Computed values

amorphous HfO2 with 6.7 OH per nm², reaction Hf(NMe2)4 → HfC8H24N4(H)* (in which the surface's O-H bond parts, with what it took from the surface in brackets; Hf(NMe2)4 = tetrakis(dimethylamido)hafnium) at a full inhibitor layer of trichloro(propyl)silane (bound by Si(nPr)Cl3 + H* → SiC3H7Cl2* + HCl; 2.5 per nm²), less one molecule per cell,, 1.19 nm² cell
functional: HSE06-D3(BJ)//r2SCAN+rVV10
remark: not checked against measurements; a product has no bond to the surface, and might desorb; one patch of a glass that a learned potential made
energy of the adsorbed products relative to the separated reactants: -1.08 eV

otherwise clean (2×1)-Si(001) with a lone Ge atom right below the active site, reaction BH2* → BH* + H* (decomposition of an adsorbed fragment; the group's H moves to a surface Si atom that is three or more bonds from its site, and its B atom bonds to a surface Si atom that is two bonds from its site) at the two atoms of one dimer (Si-BH2 and Si-H), surface cell area 2.36 nm²
functional: r2SCAN+rVV10
remark: not checked against measurements; the surface rearranged as it relaxed
reaction energy to the product, at the best site found: -0.79 eV

the reaction SiH3N(CH3)2* → SiH2N(CH3)2* + H* on Ni/Si-terminated NiSi(111)
functional: optB88-vdW//rev-vdW-DF2
remark: not checked against measurements
Δ_rE for separately adsorbed species: -1.07 eV

Si3N4 (amorphous, surface NH2: 4.3 nm⁻², surface NH: 4.3 nm⁻²), etch step (*N)2SiF2 + HF(g) + H2O(g) → (*N)SiF3 + *NH + H2O(g) (HF breaking the Si-N back bond, with H2O as the proton's relay; once the site has reacted with 1 HF), attack on the 1.73 Å bond of the Si with pre-reaction bonds to F (1.59, 1.61 Å) and N (1.73, 1.75 Å), in a cell of 1.16 nm²
functional: HSE06-D3(BJ)//r2SCAN+rVV10 with a CCSD(T) cluster correction
remark: not checked against measurements; its edge-sharing tetrahedra may be unusually reactive; one patch of a glass that a learned potential made; one site of one small amorphous model; the surface is metastable, as it has a lower form
ΔE_rxn with reactants and products at infinite separation: -0.14 eV
ΔE_rxn from isolated reactants to adsorbed products (before desorption): -0.64 eV

elementary step C2H4* → 2CH2* on CoSi(100) (Co/Si-terminated)
functional: RPBE//rev-vdW-DF2
remark: not checked against measurements
Δ_rE for separately adsorbed species: 0.70 eV

reaction HF* → F* + H* on Mo/N-terminated β-Mo2N(001)
functional: rev-vdW-DF2
remark: not checked against measurements
Δ_rE for separately adsorbed species: -1.42 eV

surface decomposition of CH2NH* to CH2N* + H* on the Al termination of RuAl(100)
functional: rev-vdW-DF2
remark: not checked against measurements
Δ_rE for separately adsorbed species: 0.29 eV

reaction Ru(dmpd)2* → Ru(CH3C(CH2)CHC(CH2)CH2)(dmpd)* + H* on Ru(10-15), dmpd: 2,4-dimethylpentadienyl
functional: optB88-vdW//rev-vdW-DF2
remark: this method puts whole depositions too far uphill
Δ_rE for separately adsorbed species: -1.51 eV

the reaction cyclo[CH2CH2CHCHCH]* → CpH* + H* on Mo(110)
functional: optB88-vdW//rev-vdW-DF2
remark: not checked against measurements
Δ_rE for separately adsorbed species: -0.57 eV

reaction Ni(Me-amd)* → Ni(CH3NC(CH3)NCH2)* + H* on Al/Ni-terminated NiAl(110), Me-amd: N,N'-dimethylacetamidinate
functional: rev-vdW-DF2
remark: this method puts whole depositions too far uphill
Δ_rE for separately adsorbed species: 0.41 eV

dissociation of adsorbed CH3CCH into adsorbed CH3CC and H on Ir(111)
functional: optB88-vdW//rev-vdW-DF2
remark: not checked against measurements
Δ_rE for separately adsorbed species: 0.54 eV

decomposition of adsorbed CH3NH2 to adsorbed CH3 and adsorbed NH2 on Al/Rh-terminated RhAl(110)
functional: optB88-vdW//rev-vdW-DF2
remark: not checked against measurements
Δ_rE for separately adsorbed species: 0.11 eV

the reaction SiF3N(CH3)2* → N(CH3)2* + SiF3* on Si-terminated IrSi(011) (axes b < a < c)
functional: rev-vdW-DF2
remark: not checked against measurements
Δ_rE for separately adsorbed species: -0.77 eV

amorphous Al2O3 with 7.2 OH per nm², reaction O-H* + GaMe3 → O-GaMe2* + CH4 (GaMe3 = trimethylgallium), 1.11 nm² cell
functional: r2SCAN+rVV10
remark: not checked against measurements; one patch of a glass that a learned potential made; the slab has a lower form
energy of the adsorbed products relative to the separated reactants: -2.53 eV
reaction energy between isolated reactants and isolated products: -2.35 eV
by-product desorption energy: 0.18 eV

conversion of adsorbed Ti(NH3)Br3 to adsorbed Ti(HBr)(NH2)Br2 on the N/Ti-terminated TiN(100) surface
functional: r2SCAN+rVV10//rev-vdW-DF2
remark: this method puts whole depositions too far uphill
Δ_rE for separately adsorbed species: 1.32 eV

reaction Ta(N(CH3)2)3(NH2)* → Ta(N(CH3)2)3(NH)* + H* on N-terminated ε-TaN(10-11)
functional: rev-vdW-DF2
remark: this method puts whole depositions too far uphill
Δ_rE for separately adsorbed species: -1.25 eV

Si(100)-2×1:H, with a single H on every dimer atom, reaction Si-H* + HfI4 → Si-I* + HfHI3, 1.18 nm² surface unit cell
functional: HSE06-D3(BJ)//r2SCAN+rVV10
remark: not checked against measurements
energy of the adsorbed products relative to the separated reactants: -0.46 eV
reaction energy between isolated reactants and isolated products: 0.87 eV
by-product desorption energy: 1.33 eV

bare Cu(111), reaction HfCp(NMe2)3 → Hf(C5H5)(NMe2)2* + NMe2* (HfCp(NMe2)3 = (cyclopentadienyl)tris(dimethylamido)hafnium) at a full inhibitor layer of hexafluoroacetylacetone (enol) (bound by Hhfac → C5HO2F6* + ½ H2; 2.7 per nm²), less one molecule per cell,, 1.48 nm² cell
functional: rev-vdW-DF2//r2SCAN+rVV10
remark: not checked against measurements; the inhibitors move aside, over an unknown barrier
energy of the adsorbed products relative to the separated reactants: 0.34 eV

clean monoclinic WO3(001) surface, ligand transfer O* + SOCl2 → O-SOCl* + Cl*, which hands Cl to a top W atom (originally bonded to 5 O), surface unit cell of 1.08 nm²
functional: HSE06-D3(BJ)//r2SCAN+rVV10
remark: not checked against measurements; other bonds change too
product energy with respect to the separated reactants: -0.20 eV

CH3C(CH3)N* + O* → CH3C(CH2)N* + OH* step on the (0001) surface of Co
functional: optB88-vdW//rev-vdW-DF2
remark: not checked against measurements
Δ_rE for separately adsorbed species: 0.37 eV

the reaction SiHI* → SiH* + I* on Ru/Si-terminated CsCl-type RuSi(110)
functional: optB88-vdW//rev-vdW-DF2
remark: not checked against measurements
Δ_rE for separately adsorbed species: -0.16 eV

glassy HfSiO4, reaction Hf-O + HCl → Hf-Cl + H-O of one molecule with one Hf-O bond, mean value for 3 representative bonds
functional: r2SCAN+rVV10
remark: this method missed its lab check on reaction energies; a learned potential made the glass; the search is unsure in glasses with a metal; many such bonds gave no path; at some sites the attacked bond doesn't fully break
ΔE_r with respect to the isolated gas molecule and the empty glass host (exothermic if < 0): 0.51 eV

α-cristobalite SiO2(101) terminated by 4.9 non-geminal single silanol groups per nm², reaction Ga-O-H* + Hf(NMe2)4 → Ga-O-Hf(NMe2)3* + HNMe2 (next cycle's ligand exchange; following O-H* + GaMe3 → O-GaMe2* + CH4 and then O-GaMe2* + H2O → O-GaMe(OH)* + CH4 and then O-GaMe(OH)* + H2O → O-Ga(OH)2* + CH4; the grafted Ga is bonded to one O and one OH of the surface), surface cell area 1.63 nm²
functional: rev-vdW-DF2//r2SCAN+rVV10
remark: not checked against measurements; other bonds change too
energy of the separated products relative to the separated reactants: -1.17 eV
energy of reaction from isolated reactants to adsorbed products, before any product desorbs: -2.73 eV
product desorption energy: 1.57 eV

a-TiO2 with an OH site density of 4.1 sites/nm², reaction O-H* + Ti(NMe2)4 → O-Ti(NMe2)3* + HNMe2 (Ti(NMe2)4 = tetrakis(dimethylamido)titanium) at a full inhibitor layer of butanethiol (bound by BuSH + OH* → C4H9S* + H2O; 2.7 per nm²), 1.46 nm² surface unit cell
functional: r2SCAN+rVV10
remark: not checked against measurements; a surface atom is drawn up, over an unknown barrier; one patch of a glass that a learned potential made; the separated products may be too high
reaction energy between isolated reactants and isolated products: -0.70 eV